DFT results

Crystal; Space group; Method; Remark; Magnetic moment [μB per atom]
MoOCl2; C2/m; r²SCAN+rVV10; the magnetic order is undecided; 0.00